Simulation summary

Formula  Symmetry  System  Functional  Remark  Change in work of separation per W solute atom vs. the undoped crystal, without surface relaxation [eV]  Critical stress σ_c for rigid cleavage, estimated at the r²SCAN peak-stress opening [GPa]  Peak traction change Δσ_max/σ_max,0 relative to the pure crystal (estimated at the r²SCAN peak opening) [%]
cubic Mo  Im-3m  brittle cleavage along a (100) sheet of W solutes occupying Mo lattice sites, W areal density 2.52 nm⁻², i.e. 1 per 4 in-plane primitive cells, uncharged cell, interlayer spacing 1.58 Å at the cut  r²SCAN+rVV10 on r²SCAN geometries  not checked against measurements; r2SCAN probably overstates the clean faces' magnetism  0.55  46.0  3.1